First-principles data

| formula | space group | case | functional | heat of solution of Re [eV] | heat of solution of Re at saturation [eV] | change of volume by one atom of Re [Å³] |
|---|---|---|---|---|---|---|
| V4SiC2 | Cmcm | dilute Re solute | DFT-r2SCAN | 0.57 | 1.03 | 1.2 |